DFT results

We ran SevenNet-l3i5 (machine-learned potential) on a neutral H interstitial defect in rhombohedral elemental antimony (space group #166) (32-atom cell, from the pure elements) and found that its formation energy is 0.65 eV. When MgSn$_{2}$Pb$_{2}$Se$_{3}$Te$_{2}$ (space group #8) is calculated with PBEsol (remark: doubtful: it includes the strain energy of another functional's geometry), the enthalpy of formation is -0.50 eV per atom. When a neutral N interstitial defect in Eu-Co-Al compound EuCo$_{2}$Al$_{9}$ (space group #191) (24-atom cell, from the pure elements) is calculated with SevenNet-l3i5 (machine-learned potential), the formation energy is -1.10 eV. When a nanosheet of zinc dichloride (space group #137) (1 layer) is calculated with PET-OMAD-S+D3(BJ) (machine-learned potential), the energy of cleavage is 0.26 J m-2. We ran r2SCAN on neutral In on the Li site in Li-In compound LiIn (space group #221) (32-atom cell, In-rich) and found that its formation energy is 0.41 eV. When ordered Ba$_{0.2}$Sr$_{0.8}$(10$\bar{1}$1) (space group #166) (10.9 Å film) is calculated with r2SCAN, the average nearest-neighbor distance is 4.227 angstrom, the slab thickness between the outermost nuclei is 10.36 angstrom and the shortest interatomic distance is 4.197 angstrom. When anti-CdI2-type dititanium monoxide (space group #164) is calculated with optB86b-vdW, the density of states within about 0.2 eV of the Fermi energy is 0.367 states/eV per atom and the ⟨v$_{F}$⟩ is 3.777 10⁵ m/s. When a neutral missing Al atom (next to 6 Al, 4 Cu and 1 Ni) in Co-Ni-Cu-Al compound CoNiCu$_{2}$Al$_{6}$ (space group #156) (30-atom cell, from the pure elements) is calculated with PET-MAD-S 1.6 (machine-learned potential), the formation energy is 2.23 eV. When N on the O site in hexagonal dilithium peroxide (space group #194) (1 in 16) is calculated with r2SCAN, the total spin moment m$_{s}$ of the cell is 1 μ_B and the maximum spin magnetic moment on a single atom is 0.471 μ_B. When ordered Mg$_{0.5}$Zn$_{0.5}$Br$_{2}$ (space group #12) is calculated with PET-OMAD-S+D3(BJ) (machine-learned potential), the enthalpy of formation is -1.41 eV per atom. We ran revPBE on the Mg-Ag compound MgAg (space group #221) and found that its enthalpy of formation is -0.26 eV per atom. In experiments on it, the formation enthalpy is -37.6 kJ/mol (B2). When the (010) surface of gold copper antimonide AuCuSb (space group #25) (6.3 Å film) is calculated with PBEsol, the density of states within about 0.2 eV of the Fermi energy is 0.454 states/eV per atom. When zinc-blende gallium(III) phosphide(110) (space group #216) (13.6 Å film) is calculated with SevenNet-0 (machine-learned potential), the surface energy σ is 0.69 J m-2. As measured, it has a surface energy of 1.9 J/m² (zinc-blende, (110) face). We ran PBEsol on the (11$\bar{2}$0) surface of calcium zinc antimonide CaZn$_{2}$Sb$_{2}$ (space group #164) (6.6 Å film) and found that its valence band maximum below the vacuum level is 4.04 eV. We ran HSE06@PBE on a sheet of TlGaS2 (space group P3m1) (2 layers) (remark: doubtful) and found that its valence band maximum below the vacuum level is 7.13 eV. When beta-cobalt monoaluminide(110) (10.0 Å film) is calculated with PBEsol, the work function is 4.96 eV. We ran LDA on ordered Si$_{0.875}$Ge$_{0.125}$ (space group #215) and found that its bulk elastic modulus is 94 GPa. When Bi on the Pb site in rock-salt lead(II) selenide (12.5% Bi) is calculated with PBE, the lattice parameter a is 6.208 angstrom, the average bond length at the dopant site (6 nearest neighbors) is 3.049 angstrom and the volume change per atom is -0.243 %. When Ni on the Co site (site 2 of 2) in Ta-W-Co compound TaWCo$_{6}$ (space group #187) (16.7% Ni) is calculated with PBE, the lattice parameter a is 5.128 angstrom, the c-axis length is 4.137 angstrom, the average bond length at the dopant site (12 nearest neighbors) is 2.553 angstrom and the volume change per atom is 0.515 %. We ran MACE-MPA-0 (machine-learned potential) on Al$_{7}$BN$_{8}$ (space group #156) and found that its cell volume per atom is 10.0 Å³ per atom. When a sheet of CdCl2 (space group R-3m) (1 layer) is calculated with PBEsol+D3(BJ), the EA is 4.13 eV. We ran PBE on ordered AlP$_{0.5}$As$_{0.5}$ (space group #160) and found that its static relative permittivity is 11.0. We ran PBEsol on Si$_{3}$Ge$_{2}$Sn(11$\bar{2}$0) (space group #156) (4.0 Å film, hydrogen-capped) and found that its valence band maximum below the vacuum level is 4.97 eV. We ran r2SCAN on a thin (111)-oriented layer of tantalum metal (about 10 Å thick, with Ti for the outermost Ta) and found that its work function is 3.37 eV. When alpha-lithium gallium oxide(11$\bar{2}$0) (5.8 Å film) is calculated with PBEsol, the average nearest-neighbor distance is 1.912 angstrom, the slab thickness between the outermost nuclei is 4.400 angstrom and the shortest interatomic distance is 1.840 angstrom. We ran PBE on a neutral O interstitial in Sc3In2N5 (space group C2/m) (30-atom cell, from the pure elements) (remark: doubtful: it includes the strain energy of another functional's geometry) and found that its formation energy is 1.23 eV. When Al substituting for Si (next to 4 Si) in SiGe (space group P-6m2) (1 in 36) is calculated with r2SCAN (remark: doubtful), the substitution energy is 0.34 eV. We ran r2SCAN on Cd$_{3}$Zn$_{3}$Se$_{3}$Te$_{2}$S (space group #8) and found that its calculated E$_{g}$ is 1.46 eV. We ran PBE on α-Bi$_{2}$Pd and found that its density of states within about 0.2 eV of the Fermi energy is 0.366 states/eV per atom. When CsRbSe (space group P4/nmm) is calculated with PBEsol, the lattice parameter a is 5.744 angstrom, the c-axis length is 24.42 angstrom, the crystal density is 3.676 g/cm3, the average nearest-neighbor distance is 3.512 angstrom and the shortest interatomic distance is 3.464 angstrom. We ran r2SCAN on the strontium aluminum gallium germanide Sr$_{4}$Al$_{3}$GaGe$_{4}$ (space group #187) and found that its crystal density is 4.326 g/cm3 and its average nearest-neighbor distance is 2.790 angstrom. We ran PBEsol on the zirconium tantalum carbide Zr$_{3}$TaC$_{4}$ (space group #221) and found that its enthalpy of formation is -0.89 eV per atom.